Simulation summary

We ran r2SCAN+rVV10 on Ag2 Hf1 K2 S4 (C222) and found that its formation enthalpy is -1.2 eV atom⁻¹.
We ran HSE06 on MnPtS4 (C2/m) and found that its calculated E_g (direct) is 1.05 eV and its calculated fundamental gap including spin–orbit effects is 0.97 eV.
We ran r²SCAN on Sc1 Y3 Zn2 (P4/mmm) and found that its V_zz at the Sc nucleus is 0.09 ×10²¹ V/m², its asymmetry parameter η of the Sc EFG tensor is 0.00, its magnitude of C_Q(Sc) is 0.479 MHz, its max. NQR freq. (Sc) is 0.103 MHz, its V_zz at the Zn nucleus is -0.68 ×10²¹ V/m² and its asymmetry parameter η of the Zn EFG tensor is 0.00.
We ran r2SCAN shifted to the HSE06 gap + spin-orbit coupling on At4 Pb1 Sn1 (P2/m) and found that its long-wavelength refractive index is 3.23, its ε_inf is 10.4, its 589 nm refractive index is 3.82, its double refraction at long wavelengths is 0.296, its birefringence at a wavelength of 589 nm is 0.206 and its photon energy hν at the 1 per micron onset of direct absorption is 0.97 eV.
We ran r²SCAN on Cd4ZnO5 (I4) and found that its density-of-states mass of conduction electrons is 0.15 m0, its conduction band effective density of states N_c at 300 K is 1.5e+18 cm^-3, its hole effective mass is 1.1 m0, its hole DOS effective mass is 4.5 m0, its effective density of states for holes at T = 300 K is 2.4e+20 cm^-3 and its splitting of the top two valence bands is 0.02 eV.
When Al1 Pd4 Sn3 Y2 (P-4m2) is calculated with r²SCAN, the absorption cross section per unit volume of a small sphere in water from 400 to 700 nm is 25 μm²/μm³ and the absorption cross section per unit volume of a small sphere in water from 700 to 1350 nm is 7.2 μm²/μm³.
When Ge1 Nb1 Sc1 (P4/nmm) is calculated with r²SCAN, the imaginary part of the dielectric constant due to interband transitions at 0.5 eV is 28, the imaginary part of the dielectric constant due to interband transitions at 0.75 eV is 19, the imaginary part of the dielectric constant due to interband transitions at 1 eV is 17, the imaginary part of the dielectric constant due to interband transitions at 1.25 eV is 21, the imaginary part of the dielectric constant due to interband transitions at 1.5 eV is 24 and the imaginary part of the dielectric constant due to interband transitions at 2 eV is 20.
When Sr2CaGa (P4/mmm) is calculated with r²SCAN, the n(Ga 4s) per atom summed over filled states is 1.7, the centroid of the occupied Ga 4s PDOS (E_F = 0) is -5.71 eV, the n(Ga 4p) per atom summed over filled states is 3.0 and the centroid of the occupied Ga 4p PDOS (E_F = 0) is -1.12 eV.